Relaxed structures from a DFT study of a single Ag adatom at a close-packed step of Ta(110)

They can include metastable forms and reference structures, such as a clean host or a free molecule. Learned potentials proposed many of the starting structures, and made any amorphous part.

A clean slab (Ta80, net moment 0.1 μB), relaxed in r2SCAN+rVV10 with the first 40 atoms held:
80
Lattice="11.4114 0 0 0 12.3258 0 0 0 25.2" pbc="T T F"
Ta 0.951 3.522 2
Ta 3.804 3.522 2
Ta 6.657 3.522 2
Ta 9.509 3.522 2
Ta 1.902 0.88 2.508
Ta 4.755 0.88 2.508
Ta 7.608 0.88 2.508
Ta 10.46 0.88 2.508
Ta 0 10.565 3.017
Ta 2.853 10.565 3.017
Ta 5.706 10.565 3.017
Ta 8.559 10.565 3.017
Ta 0.951 7.924 3.525
Ta 3.804 7.924 3.525
Ta 6.657 7.924 3.525
Ta 9.509 7.924 3.525
Ta 1.902 5.282 4.033
Ta 4.755 5.282 4.033
Ta 7.608 5.282 4.033
Ta 10.46 5.282 4.033
Ta 0 2.641 4.542
Ta 2.853 2.641 4.542
Ta 5.706 2.641 4.542
Ta 8.559 2.641 4.542
Ta 0.951 0 5.05
Ta 3.804 0 5.05
Ta 6.657 0 5.05
Ta 9.509 0 5.05
Ta 1.902 9.684 5.558
Ta 4.755 9.684 5.558
Ta 7.608 9.684 5.558
Ta 10.46 9.684 5.558
Ta 0 7.043 6.066
Ta 2.853 7.043 6.066
Ta 5.706 7.043 6.066
Ta 8.559 7.043 6.066
Ta 0.951 4.402 6.575
Ta 3.804 4.402 6.575
Ta 6.657 4.402 6.575
Ta 9.509 4.402 6.575
Ta 1.903 1.739 7.042
Ta 4.756 1.739 7.042
Ta 7.609 1.74 7.043
Ta 10.462 1.739 7.043
Ta 0.014 11.434 7.605
Ta 2.867 11.434 7.604
Ta 5.72 11.434 7.606
Ta 8.573 11.435 7.606
Ta 0.968 8.81 8.087
Ta 3.821 8.809 8.087
Ta 6.674 8.81 8.087
Ta 9.527 8.81 8.087
Ta 1.903 6.163 8.578
Ta 4.756 6.164 8.578
Ta 7.609 6.165 8.577
Ta 10.462 6.165 8.578
Ta 0.001 3.504 9.047
Ta 2.854 3.503 9.047
Ta 5.707 3.503 9.048
Ta 8.56 3.504 9.048
Ta 0.918 0.845 9.639
Ta 3.771 0.845 9.641
Ta 6.626 0.846 9.642
Ta 9.478 0.846 9.642
Ta 1.964 10.502 10.091
Ta 4.816 10.501 10.092
Ta 7.668 10.502 10.09
Ta 10.522 10.501 10.091
Ta 0.023 7.874 10.523
Ta 2.875 7.873 10.523
Ta 5.727 7.875 10.523
Ta 8.581 7.876 10.522
Ta 0.925 5.236 11.019
Ta 3.776 5.238 11.018
Ta 6.627 5.24 11.017
Ta 9.481 5.241 11.018
Ta 1.946 2.703 11.428
Ta 4.799 2.705 11.428
Ta 7.651 2.712 11.431
Ta 10.504 2.714 11.43

A clean slab (Ta80), relaxed in PBEsol with the first 40 atoms held:
80
Lattice="11.3674 0 0 0 12.2782 0 0 0 25.1027" pbc="T T F"
Ta 0.947 3.508 1.992
Ta 3.789 3.508 1.992
Ta 6.631 3.508 1.992
Ta 9.473 3.508 1.992
Ta 1.895 0.877 2.499
Ta 4.736 0.877 2.499
Ta 7.578 0.877 2.499
Ta 10.42 0.877 2.499
Ta 0 10.524 3.005
Ta 2.842 10.524 3.005
Ta 5.684 10.524 3.005
Ta 8.526 10.524 3.005
Ta 0.947 7.893 3.511
Ta 3.789 7.893 3.511
Ta 6.631 7.893 3.511
Ta 9.473 7.893 3.511
Ta 1.895 5.262 4.018
Ta 4.736 5.262 4.018
Ta 7.578 5.262 4.018
Ta 10.42 5.262 4.018
Ta 0 2.631 4.524
Ta 2.842 2.631 4.524
Ta 5.684 2.631 4.524
Ta 8.526 2.631 4.524
Ta 0.947 0 5.03
Ta 3.789 0 5.03
Ta 6.631 0 5.03
Ta 9.473 0 5.03
Ta 1.895 9.647 5.537
Ta 4.736 9.647 5.537
Ta 7.578 9.647 5.537
Ta 10.42 9.647 5.537
Ta 0 7.016 6.043
Ta 2.842 7.016 6.043
Ta 5.684 7.016 6.043
Ta 8.526 7.016 6.043
Ta 0.947 4.385 6.549
Ta 3.789 4.385 6.549
Ta 6.631 4.385 6.549
Ta 9.473 4.385 6.549
Ta 1.899 1.731 7.02
Ta 4.741 1.731 7.02
Ta 7.583 1.731 7.02
Ta 10.425 1.731 7.02
Ta 0.015 11.395 7.58
Ta 2.857 11.395 7.58
Ta 5.699 11.395 7.58
Ta 8.541 11.395 7.58
Ta 0.962 8.779 8.054
Ta 3.804 8.779 8.054
Ta 6.646 8.779 8.054
Ta 9.488 8.779 8.054
Ta 1.897 6.144 8.545
Ta 4.739 6.144 8.545
Ta 7.581 6.144 8.545
Ta 10.422 6.144 8.545
Ta 0.008 3.492 9.011
Ta 2.85 3.492 9.011
Ta 5.692 3.492 9.011
Ta 8.534 3.492 9.011
Ta 0.92 0.848 9.613
Ta 3.762 0.848 9.613
Ta 6.604 0.848 9.613
Ta 9.445 0.848 9.613
Ta 1.952 10.465 10.044
Ta 4.794 10.465 10.044
Ta 7.636 10.465 10.044
Ta 10.478 10.465 10.044
Ta 0.023 7.85 10.478
Ta 2.865 7.85 10.478
Ta 5.706 7.85 10.478
Ta 8.548 7.85 10.478
Ta 0.926 5.218 10.972
Ta 3.768 5.218 10.972
Ta 6.61 5.218 10.972
Ta 9.452 5.218 10.972
Ta 1.96 2.704 11.384
Ta 4.802 2.704 11.384
Ta 7.644 2.704 11.384
Ta 10.485 2.704 11.384

A clean slab (Ta80), relaxed in RPBE with the first 40 atoms held:
80
Lattice="11.5673 0 0 0 12.4941 0 0 0 25.5442" pbc="T T F"
Ta 0.964 3.57 2.027
Ta 3.856 3.57 2.027
Ta 6.748 3.57 2.027
Ta 9.639 3.57 2.027
Ta 1.928 0.892 2.543
Ta 4.82 0.892 2.543
Ta 7.712 0.892 2.543
Ta 10.603 0.892 2.543
Ta 0 10.709 3.058
Ta 2.892 10.709 3.058
Ta 5.784 10.709 3.058
Ta 8.675 10.709 3.058
Ta 0.964 8.032 3.573
Ta 3.856 8.032 3.573
Ta 6.748 8.032 3.573
Ta 9.639 8.032 3.573
Ta 1.928 5.355 4.088
Ta 4.82 5.355 4.088
Ta 7.712 5.355 4.088
Ta 10.603 5.355 4.088
Ta 0 2.677 4.604
Ta 2.892 2.677 4.604
Ta 5.784 2.677 4.604
Ta 8.675 2.677 4.604
Ta 0.964 0 5.119
Ta 3.856 0 5.119
Ta 6.748 0 5.119
Ta 9.639 0 5.119
Ta 1.928 9.817 5.634
Ta 4.82 9.817 5.634
Ta 7.712 9.817 5.634
Ta 10.603 9.817 5.634
Ta 0 7.139 6.149
Ta 2.892 7.139 6.149
Ta 5.784 7.139 6.149
Ta 8.675 7.139 6.149
Ta 0.964 4.462 6.665
Ta 3.856 4.462 6.665
Ta 6.748 4.462 6.665
Ta 9.639 4.462 6.665
Ta 1.927 1.765 7.142
Ta 4.819 1.765 7.142
Ta 7.711 1.765 7.142
Ta 10.603 1.765 7.142
Ta 0.01 11.593 7.709
Ta 2.902 11.593 7.709
Ta 5.794 11.593 7.709
Ta 8.686 11.593 7.709
Ta 0.979 8.931 8.198
Ta 3.871 8.931 8.198
Ta 6.762 8.931 8.198
Ta 9.654 8.931 8.198
Ta 1.929 6.249 8.7
Ta 4.821 6.249 8.7
Ta 7.713 6.249 8.7
Ta 10.605 6.249 8.7
Ta 0.007 3.553 9.173
Ta 2.899 3.553 9.173
Ta 5.791 3.553 9.173
Ta 8.682 3.553 9.173
Ta 0.929 0.865 9.771
Ta 3.821 0.865 9.771
Ta 6.713 0.865 9.771
Ta 9.605 0.865 9.771
Ta 1.983 10.651 10.21
Ta 4.875 10.651 10.21
Ta 7.767 10.651 10.21
Ta 10.658 10.651 10.21
Ta 0.022 7.986 10.657
Ta 2.914 7.986 10.657
Ta 5.805 7.986 10.657
Ta 8.697 7.986 10.657
Ta 0.94 5.302 11.164
Ta 3.832 5.302 11.164
Ta 6.724 5.302 11.164
Ta 9.616 5.302 11.164
Ta 1.999 2.75 11.584
Ta 4.891 2.75 11.584
Ta 7.783 2.75 11.584
Ta 10.674 2.75 11.584
